| Crystal | Functional | Remark | Defect formation energy (DFE) at q = 0, Mo-rich, with Ru relative to hcp Ru and H relative to H2 gas [eV] | Defect formation energy (DFE) at q = 0, S-rich, with Ru relative to hcp Ru and H relative to H2 gas [eV] |
|---|---|---|---|---|
| Ru on Mo's site beside an adatom of H in free-standing monolayer 2H-MoS2 | r²SCAN+rVV10 | a lower bound, as the guest's own compounds aren't counted; not checked against measurements | 3.21 | 0.44 |